DFT results

r2SCAN run on amorphous-phase InGaZnO4, O atom (bonded to 3 In; 3.24 Å from the defect) at interstitial H (charge +1; as a hydroxyl; nearest metals In at 2.6 Å, In at 2.6 Å, In at 2.8 Å, Ga at 3.3 Å and In at 3.3 Å) (remark: such values missed their lab check; a learned potential made the glass) finished: ¹⁷O quadrupolar coupling constant C_Q = 4.80 MHz, EFG asymmetry parameter η = 0.28